| compound | case | method | remark | result |
|---|---|---|---|---|
| the gas-phase dissociative ionization e⁻ + YCl3(py) → YCl3⁺ + pyridine + 2 e⁻ | py: pyridine | B2GP-PLYP-D3(BJ)//ωB97X-D3(BJ) | not checked against measurements | thermochemical threshold energy at 0 K 12.35 eV |
| gaseous SiH3(tBu) | name: (tert-butyl)silane | binary-encounter-Bethe (BEB) theory on Hartree-Fock orbitals with an ωB97M-V threshold | this method missed its lab check | peak total electron-impact ionization cross section 14.8 Å² |